* wurtzite gallium(III) nitride, complex of a Be substitutional on Ga and a Mn substitutional on Ga, charge -1, spin 2, about Cs symmetry, nucleus: Be with 4 N at 1.82 to 1.83 Å, part of the defect, 3.13 Å from the atom with the most spin: HSE smallest-magnitude principal ⁹Be hyperfine value -0.52 MHz, ⁹Be hyperfine tensor principal value intermediate in absolute size -0.52 MHz, largest-magnitude principal ⁹Be hyperfine value -1.56 MHz
* 4H-SiC (P63mc), Be on Si's site next to Ge on Si's site, 4H polytype, charge -1, spin 1/2, on the hexagonal site of Si and the hexagonal site of Si, about C1 symmetry, nucleus: Be with 3 C at 1.83 to 1.84 Å, part of the defect, 2.23 Å from the atom with the most spin: HSE smallest-magnitude principal ⁹Be hyperfine value 0.24 MHz, ⁹Be hyperfine tensor principal value intermediate in absolute size 4.43 MHz, largest-magnitude principal ⁹Be hyperfine value 4.80 MHz